Computed values

With an optimally tuned hybrid (PBE-based), we obtain for double perovskite Ba2MgMoO6 a tuned short-range Hartree–Fock exchange fraction of 19.5 % and a spatial spread of the Wannier orbital on which the hybrid functional is tuned of 1.55 Å².
Calculations on BaSb2Xe5F22 in Fmmm with an optimally tuned hybrid (PBE-based) yield a tuned short-range Hartree–Fock exchange fraction of 61.8 % and a spatial spread of the Wannier orbital on which the hybrid functional is tuned of 3.23 Å².
Calculations on I6NaRb2Sc in Fm-3m with an optimally tuned hybrid (PBE-based) yield a tuned short-range Hartree–Fock exchange fraction of 48.8 % and a spatial spread of the Wannier orbital on which the hybrid functional is tuned of 2.42 Å².
Calculations on AgCl6Cs2Ga in Fm-3m with an optimally tuned hybrid (PBE-based) yield a tuned short-range Hartree–Fock exchange fraction of 40.7 % and a spatial spread of the Wannier orbital on which the hybrid functional is tuned of 1.68 Å².